Calculated properties

When hexafluorobutadiene adsorbed on bare Rh(111) (adsorbed without dissociation, 1.01/nm²) is calculated with r²SCAN+rVV10, the net Bader charge of the adsorbate is -0.75 e and the adsorption-induced work function change is 0.80 eV.
We ran rev-vdW-DF2 on H2 adsorbed on Al-terminated θ-CuAl2(001) precovered with 15.7 Al per nm² (A = 1.46 nm²) (remark: a stray imaginary mode, so a lower structure may lie near) and found that its net Bader charge of the adsorbate is -0.02 e, its work function change upon adsorption, ΔΦ is -0.01 eV and its upper end of the adsorbate's harmonic vibrational spectrum is 4266 cm⁻¹.
We ran r²SCAN+rVV10 on SiMe2(NMe2)2 adsorbed on Ru(0001), with a quarter layer of O in hcp hollows (2×2) (adsorbed without dissociation, 0.99/nm²) and found that its net Bader charge of the adsorbate is 0.26 e and its adsorption-induced work function change is -1.40 eV.
When Si2Cl6 adsorbed on bare W(110) (coverage 0.88 per nm², intact) is calculated with r²SCAN+rVV10 (remark: at best metastable, as a reacted form is lower in r2SCAN+rVV10), the net Bader charge of the adsorbate is -0.29 e and the adsorption-induced work function change is -1.09 eV.
We ran r²SCAN+rVV10 on HfCp(NMe2)3 adsorbed on α-cristobalite SiO2(101) with 4.9 single silanols per nm² (adsorbed without dissociation, 0.61/nm²) and found that its net Bader charge of the adsorbate is 0.15 e and its vacuum level shift upon adsorption is -0.93 eV.
When N2 adsorbed on TiN(111) with a full monolayer of NH at the next N lattice sites (adsorbed without dissociation, 1.08/nm²) is calculated with r²SCAN+rVV10 (remark: an idealized termination), the net Bader charge of the adsorbate is -0.02 e and the adsorption-induced work function change is 0.03 eV.
When adsorbed CO on a hydroxylated monoclinic HfO2(-111) slab with 2.3 terminal OH, 2.3 bridging OH and 2.3 H2O per square nanometre (adsorbed without dissociation, 0.76/nm²) is calculated with r²SCAN+rVV10, the net Bader charge of the adsorbate is -0.01 e and the vacuum level shift upon adsorption is -0.11 eV.
We ran rev-vdW-DF2 on CH2 adsorbed on Mo(111) and found that its net Bader charge of the adsorbate is -0.80 e, its work-function difference between the surface with and without the adsorbate, one adsorbate per 1.2 nm² is -0.04 eV and its upper end of the adsorbate's harmonic vibrational spectrum is 2933 cm⁻¹.